First-principles data

When Mg_4 on bare Si(100)-p(2×2) featuring buckled surface dimers, no passivation (lowest form found, unreacted with the surface) is calculated with r2SCAN+rVV10 (remark: this method missed its lab check; may include a change of the surface itself), the binding energy per atom against isolated adatoms (positive if bound) is -0.06 eV and the energy to detach one atom as an isolated adatom is 0.26 eV.
When a defect pair of a Si-on-Zr substitution and a Mg-on-Zr substitution in baddeleyite (zirconium dioxide) (in its lowest form at each charge) is calculated with DD-r2SCAN (remark: not checked against measurements), the relaxation volume (charge -2, Fermi level at the valence band top) is 4.0 Å³, the relaxation volume (charge -2, Fermi level at the conduction band bottom) is 3.4 Å³, the slope of the formation energy with tensile biaxial strain in the (001) plane (charge -2, Fermi level at the valence band top) is 120 meV/% and the slope of the formation energy with tensile strain under uniaxial stress along [100] (charge -2, Fermi level at the valence band top) is -54 meV/%.
When 2H-WS2 (P63/mmc) with Os on 4.17% of the W sites (7.7×10²⁰ cm⁻³) (bulk layered crystal, periodic array of neutral dopants, at the undoped r2SCAN+rVV10 lattice, site symmetry mm2, no spin-orbit coupling) is calculated with HSE06 on r2SCAN+rVV10 geometries (remark: not checked against measurements), the shift of the conduction band edge on doping (aligned at the host's cores) is -0.069 eV, the spectral weight kept by the conduction band edge is 82 % and the share of the conduction band edge on Os is 5.0 %.
We ran ωB97X-D3(BJ) (ωB97X-V for some structures) on the gas-phase oxidative addition Ru(PhEt) + Cl2 → Ru(PhEt)Cl2 (PhEt: ethylbenzene) and found that its reaction entropy at 298 K and 1 bar is -162.1 J/(mol K) and its zero-point contribution to the reaction enthalpy is 12.4 kJ/mol.
When a defect pair of a B vacancy defect and a C-on-N substitution in boron nitride (No. 216) (charge 0, spin 1, about C3v symmetry, nucleus: B with 4 N at 1.53 to 1.58 Å, 1.53 Å from the atom with the most spin, mean of 6 alike) is calculated with r2SCAN on HSE06 geometries (remark: the sign means little, as η is near 1), the quadrupole coupling eQVzz/h of ¹¹B is 0.33 MHz.
When a Cu-on-B substitution in zinc-blende boron phosphide (charge -2, no free-carrier scattering, 1e20 defects/cm³) is calculated with HSE06 (partly with r2SCAN force constants) + T-matrix and Boltzmann transport (remark: the same calculation in r2SCAN missed its lab check on dopants that give free carriers; from a small supercell, whose images affect the defect strongly), the lattice thermal conductivity at 300 K (free paths limited by boundaries to 20 nm) is 26.6 W/(m K), the lattice thermal conductivity at 300 K (free paths limited by boundaries to 100 nm) is 57.0 W/(m K) and the lattice thermal conductivity at 300 K (free paths limited by boundaries to 1000 nm) is 93.6 W/(m K).
We ran LC-ωPBE-D3(BJ)/SMD//B3LYP-D4 on the aqueous-phase reaction of H3PO4, aided by H3O⁺, with the silicon nitride model compound Si(NHSiH3)F2-NHSiH3 to break the Si–N bond (3 further explicit waters, etchant at 1 mol/L, its parts already together, associative path) (remark: this method missed its lab check; ωB97M-V's Si-N barriers are far below those from measured etch rates) and found that its Gibbs energy barrier at 25 °C (largest rise from the reactants or any minimum reached first) is 50.6 kJ/mol and its log10 of the Eyring rate per bond in s⁻¹ (25 °C, 1 mol/L of preassociated etchant) is 3.9.
When a defect pair of a F interstitial and a Hf-on-In substitution in cubic indium(III) oxide (charge +1, spin 1/2, on the In site with 6 O at a mean 2.19 Å, about C1 symmetry, nucleus: O with 1 Hf at 2.15 Å and 3 In at 2.19 to 2.22 Å, 2.58 Å from the atom with the most spin) is calculated with HSE06 (remark: a lower, rearranged state exists), the principal ¹⁷O hyperfine value (smallest in size) is 0.45 MHz, the principal ¹⁷O hyperfine value (middle in size) is 0.56 MHz, the principal ¹⁷O hyperfine value (largest in size) is -21.1 MHz and the core-polarization part of the isotropic ¹⁷O hyperfine coupling is 5.86 MHz.
When a surface O atom (bonded to 2 Hf, and to Si of the adsorbate; level with the adsorbate-free surface's top heavy atom) beside intact adsorbed SiH4 on bare (-111) surface of monoclinic HfO2 (coverage 0.76 per nm²) is calculated with HSE06 ΔSCF on r2SCAN+rVV10 geometries (remark: its lab check passed, but had no case like this; at best metastable, as a reacted form is lower), the core-level O 1s binding energy (from the vacuum level of the adsorbate-free surface, calibrated to one measured line) is 535.34 eV and the core-level O 1s binding-energy shift (relative to the substrate's own line) is -0.14 eV.
When Sn on Zr's site in amorphous Ni50Zr50 (mean over sites) is calculated with r²SCAN (remark: not checked against measurements; a learned potential made the glass; only 2 sites gave a value; sites were chosen for an easy hop of the host's atom), the binding energy to a neighbouring Zr vacancy (positive if they attract) is -0.03 eV and the barrier to hop into a neighbouring Zr vacancy is 0.24 eV.
We ran HSE06 on V_O near the HfSiO4/Si(001) interface (2.7 Å into the amorphous HfSiO4 from interface 1, the upper (001) face of Si against HfSiO4, total charge 0, reaction: the O vacancy + H2 → 2 H on its cations) (remark: one path at one site in one model; an end point may not be fully relaxed; the path dips below its end; the end differs between HSE06 and r2SCAN; not checked against measurements) and found that its reaction energy (final less initial state) is -0.77 eV.
We ran r2SCAN on HSE06 geometries on a defect pair of a H interstitial and C at a substitutional site in germanium (at the measured lattice, charge 0, spin 1/2, about C3v symmetry, nucleus: Ge with 4 Ge at 2.43 to 2.45 Å, 3.78 Å from the atom with the most spin, mean of 3 alike) (remark: the isotropic part lacks core polarization) and found that its isotropic ⁷³Ge hyperfine coupling a is -17.1 MHz and its axial ⁷³Ge hyperfine coupling b (A∥ = a + 2b) is -1.76 MHz.
When the band of the antisymmetric Si-O stretch of O bonded to two Si (one mode per cell) at the reacting site after the step O-SiMe3* + SiCl4 → O-SiCl3* + SiMe3Cl (earlier: SiMe3(NMe2) binds at O-H and loses NMe2 as HNMe2) on hydroxylated (101) face of α-cristobalite SiO2 with 4.9 OH nm⁻² present as single silanols (1.6 nm² cell) is calculated with PBEsol (remark: the product may have lower forms), the mean length of the stretching bonds is 1.620 Å.
When the band of the twist of CH2 bonded to C and N (mixed with the rock of CH3 bonded to C; the lower in wavenumber of 2 such; one mode per cell) at the reacting site before the step O-SiH2(NEt2)* + H2O → O-SiH2(OH)* + HNEt2 (earlier: SiH2(NEt2)2 binds at O-H and loses NEt2 as HNEt2) on amorphous InGaZnO4 with 6.9 OH/nm² (1.2 nm² cell) is calculated with PBEsol (remark: not checked against measurements; one small patch, and a learned potential made the glass), the infrared intensity (per cell, field normal to the surface) is 3.4 km/mol.
When a Zn atom (bonded to 4 O; 3.51 Å from the defect) at an O vacancy holding one H (charge -1; as H on metal; the missing O was bonded to 1 In and 3 Zn; nearest metals Zn at 1.5 Å, Zn at 1.9 Å, In at 2.2 Å, Zn at 2.7 Å and Zn at 2.9 Å) in amorphous In-Zn oxide (In:Zn = 1:3) is calculated with r²SCAN (remark: such values missed their lab check; a learned potential made the glass; it may ionize in a larger cell; metals trap two of the electrons, and in HSE06 such forms are almost never as stable as charge +1), the quadrupole coupling C_Q of ⁶⁷Zn is 18.3 MHz and the field-gradient asymmetry η is 0.60.
We ran binary-encounter-Bethe (BEB) theory on G0W0 levels//ωB97X-D3(BJ) on gaseous Si(OH)(OMe)3 (name: hydroxytrimethoxysilane) (remark: not checked against measurements) and found that its electron energy at the peak of the ionization cross section is 84 eV.
We ran rev-vdW-DF2 on the band of the antisymmetric deformation of CH3 bonded to O (2 modes per cell) at the reacting site after the step MeOH → OMe* + H* (MeOH dissociates at a bond to H) on Ru(0001)-(2×2)-O (hcp hollow, 1/4 ML) (1.0 nm² cell) (remark: such values missed their lab check in r2SCAN+rVV10; the product may have lower forms) and found that its harmonic wavenumber (intensity-weighted mean) is 1418 cm-1.
When a defect pair of a Ti-on-Hf substitution and an Al-on-Hf substitution in HZO (No. 7) (polar orthorhombic phase, Hf and Zr in alternate (001) planes, charge 0, spin 1/2, about C1 symmetry, nucleus: O with 1 Ti at 1.84 Å, 1 Zr at 2.26 Å and 1 Hf at 2.37 Å, 2.77 Å from the atom with the most spin) is calculated with DD-PBE0 on HSE06 geometries (remark: a lower, rearranged state exists), the isotropic ¹⁷O hyperfine coupling a is -6.64 MHz, the axial ¹⁷O hyperfine coupling b (A∥ = a + 2b) is -5.91 MHz, the quadrupole coupling eQVzz/h of ¹⁷O is 1.85 MHz and the net spin on the atom (in its Voronoi cell) is 0.034 electrons.
When Ti substituting for Al at the coincidence interface of Al-terminated θ-CuAl2(001) with two sheets of graphene (one solute atom per 1.08 nm², matched at 3:20 surface cells, rotated by 15°, graphene strained by 3.5% and -0.4%) is calculated with rev-vdW-DF2 (remark: not checked against measurements; an idealized interface, with no sites tried inside the graphene), the segregation energy from a substitutional site in bulk CuAl2 (negative if bound) (most stable site) is 0.09 eV.
When Bi/Na-substituted SrTiO3 in the perovskite structure (1 Sr-site Bi and 1 Sr-site Na per 8 f.u.) (lowest arrangement found, stress-free, space group P1) is calculated with r2SCAN+rVV10 (remark: not checked against measurements; functionals give different space groups), the mean bond length of Sr is 2.707 Å, the shortest bond of Sr is 2.537 Å, the effective coordination number of Sr is 10.9, the largest displacement of Sr from its ideal site is 0.21 Å, the mean bond length of Na is 2.710 Å and the shortest bond of Na is 2.516 Å.
When Si–H bond scission by F⁻(aq) in the silicon model cluster SiH(SiH3)2–H (no further explicit waters, etchant at 1 mol/L, associative path) is calculated with ωB97M-V/C-PCM//B3LYP-D4 (remark: this method missed its lab check; no saddle was found, so a constrained structure stands in for it; in ωB97M-V/SMD it lies below a neighboring minimum, so is no barrier from that side; with so few waters the separated reactants lie too high, so the etchant seems too reactive), the Gibbs energy of the second transition state relative to the separated reactants (Si-H breaks, 25 °C) is 57.9 kJ/mol.
We ran PBEsol on diffusion of the Si self-interstitial along the coincidence interface of Si-terminated NiSi2(111) with Ti-terminated TiN(111) (matched at 7:12 surface cells, rotated by 10.9°, TiN strained by -2.8% and -2.8%) (remark: the same calculation in r2SCAN missed its lab check; an idealized interface; a path might leave an antisite behind) and found that its migration barrier (along [-101]) is 1.71 eV and its migration barrier (along [1-21]) is 1.71 eV.
We ran r²SCAN on a Rh-on-Ti substitution in PZT 50/50 (No. 160) (remark: the spin is unsure) and found that its unpaired electrons (charge +2) is 3, its unpaired electrons (charge +1) is 2, its unpaired electrons (charge 0) is 1, its unpaired electrons (charge -1) is 0.0, its unpaired electrons (charge -3) is 0.0 and its local moment on the Rh atom (charge +2, in its PAW sphere) is 1.28 μB.
We ran HSE06 ΔSCF on r2SCAN+rVV10 geometries on a Sn atom (in C4H12N2Sn; bonded to 2 N, and to 2 O of the surface) of the adsorbed product of the step O-H* + O-Sn(NMe2)3* → (O)2Sn(NMe2)2* + HNMe2 (earlier: Sn(NMe2)4 binds at O-H and loses NMe2 as HNMe2) on rutile SnO2(110) hydroxylated to 4.7 terminal OH and 4.7 bridging OH per nm² (coverage 0.78 per nm²) (remark: its lab check passed, but had no case like this; the product may have lower forms) and found that its core-level Sn 3d5/2 binding-energy shift (relative to the substrate's own line) is 0.15 eV.